Simulation summary

We ran HSE06 on ZnSbO2Br (No. 99) and found that its calculated Eg^dir is 3.53 eV. When LaAu (No. 221) is calculated with PBE, the ΔHf is -0.78 eV per atom.